First-principles data

TiNbTe4 (C2/m, #12)
functional: r2SCAN+rVV10
product of resistivity and electron mean free path along the least favourable axis: 70.9 ×10⁻¹⁶ Ω m²

Y8BSe4S3 (R-3m, #166)
functional: DFT (r2SCAN)
product of resistivity and electron mean free path along the least favourable axis: 45.2 ×10⁻¹⁶ Ω m²

Y8Sn5P (I-4, #82)
functional: DFT (r2SCAN)
product of resistivity and electron mean free path along the least favourable axis: 63.5 ×10⁻¹⁶ Ω m²
current spin polarization: 71 %

Ti2PdAu2 (C2/m, #12)
functional: DFT (r2SCAN)
product of resistivity and electron mean free path along the least favourable axis: 35.3 ×10⁻¹⁶ Ω m²

Y2Rh5GeB2 (P4/mbm, #127)
functional: DFT (r2SCAN)
product of resistivity and electron mean free path along the least favourable axis: 94.9 ×10⁻¹⁶ Ω m²

Rh2RuIrSe8 (P2/m, #10)
functional: DFT (r2SCAN)
product of resistivity and electron mean free path along the least favourable axis: 19.7 ×10⁻¹⁶ Ω m²

CaYCu2Si4 (Amm2)
functional: DFT (r2SCAN)
product of resistivity and electron mean free path along the least favourable axis: 52.2 ×10⁻¹⁶ Ω m²

La8GaBi5 (I-4, #82)
functional: r2SCAN+rVV10
product of resistivity and electron mean free path along the least favourable axis: 69.4 ×10⁻¹⁶ Ω m²
current spin polarization: 54 %